tetragonal LaC2 (space group I4/mmm) / PET-OMAD-S (machine-learned potential) (remark: without LO-TO splitting) / highest zone-center phonon frequency 1612 cm⁻¹
Pt<sub>2</sub>Pd<sub>3</sub>Ge<sub>2</sub>Sn<sub>3</sub> (space group P3m1), at a pressure of 4 GPa / PBEsol / density of states within about 0.2 eV of the Fermi level 0.448 states/eV per atom